Q: What does PBEsol give for magnesium bismuth titanium oxide (MgBi2TiO6) (space group R-3, rhombohedral) (ε_biax = -1.5% in the (0001) plane)?
A: The volume is 12.0 Å³ per atom.

Task: estimate the PBEsol result for potassium cobalt nickel fluoride (K2CoNiF6) (space group P4/mmm, tetragonal) (ε_biax = +1% in the (001) plane) (remark: doubtful: the cells may be in different spin or electronic states, so their differences needn't come from the stated change).
Answer: volume 12.9 Å³ per atom

Q: What does r2SCAN give for TiWO5 (space group Amm2) (+4.5% uniaxial strain along [001])?
A: The volume is 13.2 Å³ per atom.

Q: What does PBEsol give for rutile PtO2 (space group P42/mnm)?
A: The volume is 10.9 Å³ per atom.